First-principles data

orthorhombic BaTiO3 (100) with a C49 ZrSi2 (010) overlayer
functional: r2SCAN+rVV10 with HSE06 band edges
remark: this method failed a lab check: a barrier's change between two metals on one substrate
barrier height ΦBn: 0.32 eV
barrier height ΦBp: 3.19 eV

loellingite FeAs2 (010) with a hexagonal LaCu2 (10-11) overlayer
functional: r2SCAN+rVV10 with HSE06 band edges
remark: this method failed a lab check: a barrier's change between two metals on one substrate
barrier height ΦBn: 0.40 eV
barrier height ΦBp: 0.92 eV

tetragonal KAlF4 (001) with an orthorhombic TiSi (210) overlayer
functional: r2SCAN+rVV10 with HSE06 band edges
remark: this method failed a lab check: a barrier's change between two metals on one substrate
barrier height ΦBn: 5.44 eV
barrier height ΦBp: 4.26 eV

Ta(110) on Ca-ended CaSnO3(010) (orthorhombic perovskite structure)
functional: r2SCAN+rVV10 with HSE06 band edges
barrier height ΦBn: -0.11 eV

MoIr3 contact on ZnO (10-10)
functional: r2SCAN with HSE06 band edges
remark: this method failed its lab check
barrier height ΦBn: 0.06 eV
barrier height ΦBp: 2.44 eV

Rh2P contact on Si (111)
functional: r2SCAN with HSE06 band edges
remark: this method failed its lab check
barrier height ΦBn: 0.48 eV
barrier height ΦBp: 0.64 eV

P4/mmm MnAl(001) on R3m BaTiO3(11-20)
functional: r2SCAN+rVV10 with HSE06 band edges
remark: this method failed a lab check: a barrier's change between two metals on one substrate
barrier height ΦBn: 0.28 eV
barrier height ΦBp: 3.39 eV

trigonal La2O3 (0001) with an orthorhombic AuSn4 (001) overlayer
functional: r2SCAN+rVV10 with HSE06 band edges
remark: this method failed a lab check: a barrier's change between two metals on one substrate
barrier height ΦBn: 2.39 eV
barrier height ΦBp: 2.88 eV

Hf(0001) on SiC(11−20) (4H structure)
functional: r2SCAN+rVV10 with HSE06 band edges
barrier height ΦBn: 1.43 eV
measured: Hf on SiC (6H): Schottky barrier for electrons 0.97 eV

rhombohedral RhF3 (01-12) with a tetragonal Fe2B (001) overlayer
functional: r2SCAN+rVV10 with HSE06 band edges
remark: this method failed a lab check: a barrier's change between two metals on one substrate
barrier height ΦBn: 1.49 eV
barrier height ΦBp: 1.71 eV

ScNi2 contact on Ge (111)
functional: r2SCAN with HSE06 band edges
remark: this method failed its lab check
barrier height ΦBn: 0.43 eV
barrier height ΦBp: 0.22 eV

orthorhombic Si2N2O (110) with a fcc Cu (100) overlayer
functional: r2SCAN+rVV10 with HSE06 band edges
remark: this method failed a lab check: a barrier's change between two metals on one substrate
barrier height ΦBn: 4.02 eV
barrier height ΦBp: 2.63 eV

cubic ZnGa2O4 (100) with a rock-salt ThP (100) overlayer
functional: r2SCAN+rVV10 with HSE06 band edges
remark: this method failed a lab check: a barrier's change between two metals on one substrate
barrier height ΦBn: 0.65 eV
barrier height ΦBp: 3.77 eV

ReO3 contact on GaN (10-10)
functional: r2SCAN with HSE06 band edges
remark: this method failed its lab check
barrier height ΦBn: 0.43 eV
barrier height ΦBp: 2.72 eV

Rh contact on 6H-SiC (0001)
functional: r2SCAN with HSE06 band edges
remark: this method failed its lab check
barrier height ΦBn: 1.63 eV
barrier height ΦBp: 1.28 eV

ML PtTe2 supported on ZrC (100)
functional: r2SCAN+rVV10 with HSE06 band edges
remark: this method failed a lab check: a barrier's change between two contacts, against spectra
barrier height ΦBn: 0.436 eV
barrier height ΦBp: 0.215 eV

PbWO4 (101) (scheelite type) with a Pd (001) overlayer
functional: r2SCAN+rVV10 with HSE06 band edges
barrier height ΦBn: 2.36 eV

V3Rh contact on Cd2SeTe (001)
functional: r2SCAN with HSE06 band edges
remark: this method failed its lab check
barrier height ΦBn: 0.13 eV
barrier height ΦBp: 0.97 eV

WGe2 contact on CdZnTe2 (001)
functional: r2SCAN with HSE06 band edges
remark: this method failed a lab check: a barrier's change between two contacts on one III–V crystal; this method failed a lab check: a barrier's change between two nitrides or other such compounds on Si or Ge
barrier height ΦBn: 0.57 eV
barrier height ΦBp: 0.91 eV

rhombohedral SnSb2Te4 (0001) with a TaN (10-11) [P-6m2] overlayer
functional: r2SCAN+rVV10 with HSE06 band edges
remark: this method failed a lab check: a barrier's change between two metals on one substrate
barrier height ΦBn: -0.26 eV
barrier height ΦBp: 0.48 eV

amorphous La0.7Zn0.3O1.16N0.13 on GaN
functional: r2SCAN with hybrid band edges
remark: a learned potential made the glass; this method failed a lab check: barrier for electrons
ΔEc (La0.7Zn0.3O1.16N0.13 relative to GaN): 1.162 eV

Pnma PtGe(001) on Fd-3m Ge(100)
functional: r2SCAN+rVV10 with HSE06 band edges
remark: this method failed a lab check: a barrier's change between two metals on one substrate
barrier height ΦBn: 0.72 eV
barrier height ΦBp: -0.05 eV

tetragonal BaSrTi2O6 (100) [perovskite (110)] with a hexagonal Ta2AlC (0001) overlayer
functional: r2SCAN+rVV10 with HSE06 band edges
remark: this method failed a lab check: a barrier's change between two metals on one substrate
barrier height ΦBn: 0.08 eV
barrier height ΦBp: 3.23 eV

Fm-3m HfN(100) on I4mm BaSrTi2O6(100) [perovskite (110)]
functional: r2SCAN+rVV10 with HSE06 band edges
remark: this method failed a lab check: a barrier's change between two metals on one substrate
barrier height ΦBn: 0.01 eV
barrier height ΦBp: 3.29 eV